{"compound": "SiC", "space_group": "Cm", "system": "(010) surface, 8.4 Å film", "method": "DFT (PBE)", "electronic density of states near the Fermi level (within about 0.2 eV) [states/eV per atom]": 0.220}
{"compound": "TiSnSSe3", "space_group": "Cm, no. 8", "system": "freestanding sheet, 2 ML", "method": "DFT-LDA", "electronic density of states near the Fermi level (within about 0.2 eV) [states/eV per atom]": 0.230}
{"compound": "fluorite-type NiSi2", "system": "(111) surface plane, 15.6 Å slab", "method": "DFT (PBEsol)", "electronic density of states near the Fermi level (within about 0.2 eV) [states/eV per atom]": 0.318}
{"compound": "ordered W0.5Mo0.5Si2", "space_group": "Imma, no. 74", "system": "(110) surface plane, 3.9 Å slab", "method": "r2SCAN+SOC", "remark": "doubtful", "electronic density of states near the Fermi level (within about 0.2 eV) [states/eV per atom]": 0.327}